Computed values

r2SCAN+U predicts that spinel Mn2ZnO4 has a net moment of 0.0 μB/atom.
HSEsol predicts that ZnLa2O4 (space group No. 64) has a net moment of 0.0 μB/atom.
r2SCAN predicts that CoGe2 (space group No. 225) has a net moment of 0.0 μB/atom.
r2SCAN+rVV10 predicts that MoSc6O12 (space group No. 148) has a net moment of 0.0 μB/atom.
r2SCAN gives ordered Zr0.75Ti0.25O2 (space group No. 42) a net moment of 0.0 μB/atom.
r2SCAN predicts that ScCoNiSi3 (space group I4/mmm) has a net moment of 0.0 μB/atom.
r2SCAN+U gives Cu2CaO4 (space group No. 141) a net moment of 0.0 μB/atom.
r2SCAN predicts that AlTcHf2 (space group No. 123) has a net moment of 0.0 μB/atom.
r2SCAN predicts that Zn2BaSi2O7 (space group No. 63) has a net moment of 0.0 μB/atom.
r2SCAN predicts that Mn2CeSi2 (space group No. 139) (remark: the magnetic order is undecided) has a net moment of 0.2 μB/atom.
r2SCAN gives In6Pt4Ca (space group No. 121) a net moment of 0.0 μB/atom.
r2SCAN predicts that ScBaLiS3 (space group No. 63) has a net moment of 0.0 μB/atom.
r2SCANh gives Rh2CaO4 (space group No. 62) a net moment of 0.0 μB/atom.
r2SCAN gives GaTiGe (space group No. 63) a net moment of 0.0 μB/atom.
r2SCAN gives Hf2IrN2 (space group I4/mmm) a net moment of 0.0 μB/atom.
r2SCAN gives SnFeCu2Te4 (space group No. 121) a net moment of 0.0 μB/atom.
r2SCAN predicts that MnSmSbO (space group No. 129) (remark: 4f moments left out) has a net moment of 0.0 μB/atom.
r2SCAN predicts that Cu3Ni (space group No. 65) (remark: the magnetic order is undecided) has a net moment of 0.1 μB/atom.
r2SCAN gives NiMnSi2 (space group No. 11) a net moment of 0.0 μB/atom.
r2SCAN gives AgRhTm4 (space group No. 216) (remark: 4f moments left out) a net moment of 0.0 μB/atom.
HSEsol predicts that HgGaSbTe (space group R3m) has a net moment of 0.0 μB/atom.
r2SCAN+U gives Ti2O3 (space group No. 15) (remark: the magnetic order is undecided) a net moment of 0.0 μB/atom.
r2SCANh predicts that MgCd2S3 (space group Cmc21) has a net moment of 0.0 μB/atom.
r2SCAN predicts that Cd2MgSe3 (space group No. 9) has a net moment of 0.0 μB/atom.
HSE06 predicts that HfGa5La3O14 (space group No. 150) has a net moment of 0.0 μB/atom.
r2SCAN predicts that AuMg2 (space group No. 140) has a net moment of 0.0 μB/atom.
r2SCAN predicts that PdRe2Ti3 (space group No. 123) has a net moment of 0.0 μB/atom.
r2SCAN predicts that In2MgLi5 (space group No. 139) has a net moment of 0.0 μB/atom.
r2SCAN gives Sc5Se7 (space group C2/m) a net moment of 0.0 μB/atom.
r2SCAN gives VAlB4 (space group Immm) a net moment of 0.0 μB/atom.
HSE06 predicts that Al2CaSb2O7 (space group No. 148) has a net moment of 0.0 μB/atom.
r2SCAN predicts that Zn3BeSe4 (space group R3m) has a net moment of 0.0 μB/atom.